When SiCl4 adsorbed on OH-terminated amorphous SiO2 (4.1 OH nm⁻²) (molecular adsorbate, areal density 0.69 nm⁻²) is calculated with r2SCAN+rVV10 (remark: one small patch, and a learned potential made the glass; the surface is metastable, as it has a lower form), the shortest hydrogen bond (O-H···Cl, from the surface's H to the acceptor) is 2.49 Å and the largest change in Si-Cl bond length on adsorption is 0.021 Å.